Calculated properties

[SOGGA11] C18H18Cl2N2O2 [P-1], -3% biaxial strain parallel to (010), zero out-of-plane strain: theoretical bandgap = 3.0 eV
[r2SCAN0] tantalum(V) oxide [Pbam]: theoretical bandgap = 5.6 eV [lab value: Ta2O5 (phase not stated): band gap = 4.0 eV (approximate)]
[optB88-vdW] ordered Sn0.5Si0.375Ge0.125 [P3m1], biaxially strained by +0.75% in the (0001) plane (remark: doubtful: the gap is so narrow that the bands may be crossed or inverted): theoretical min. direct gap = 0.038 eV
[r²SCAN] U2SbN2 [P-3m1] (remark: without LO-TO splitting): highest-frequency Γ mode without LO–TO splitting = 439 cm^-1
[r²SCAN] CuTlO2 [P-4m2]: elastic modulus C44 = -8.65 GPa
[HSE] silver indium telluride [Pmc21]: median photon energy of the optical transitions = 4.419 eV
[GGA-PBEsol] TiPt [P213]: formation energy per atom = -0.8 eV/atom
[AM05] InZnY2 [Fm-3m]: N(E) within ~0.2 eV of E_F = 0.734 states/eV per atom, ⟨v_F⟩ = 3.166 10⁵ m/s
[r2SCAN+D3(BJ)] ScBr2I [C2/m]: atomic volume = 33 Å^3/atom
[PET-OMat-S (machine-learned potential)] NiMnSc2 [P4/mmm]: atomic volume = 16 Å^3/atom
[r²SCAN] AlSc3Zn2O8 [R-3m]: a = 6.121 Å, lattice parameter c = 14.66 Å, density = 4.404 g/cm^3, nearest-neighbor distance averaged over all atoms = 1.987 Å
[LDA] C10H10CuN2S8 [P-1] (remark: doubtful: it includes the strain energy of another functional's geometry): formation energy per atom = 0.0 eV/atom
[r²SCAN] HfBa2Se4 [P21/m]: atomic volume = 34 Å^3/atom
[r²SCAN] Fe2Y4Cd3 [P2/m], (010)-layered antiferromagnetic order: N(E) within ~0.4 eV of E_F = 0.768 states/eV per atom, largest on-site spin moment = 1.951 μB
[GGA-PBEsol] Zn5Cd3Se4Te4 [R3m], -2.25% [0001] uniaxial strain: atomic volume = 27 Å^3/atom
[r²SCAN] Hg2Sn4S3Te3 [Pm]: atomic volume = 30 Å^3/atom